Within r2SCAN, TiCd2Sn in P4/mmm is found to have a ΔEf of -0.07 eV per atom.
Within HSE06, hexagonal BaGeSb in #187 is found to have a ΔEf of -0.61 eV per atom.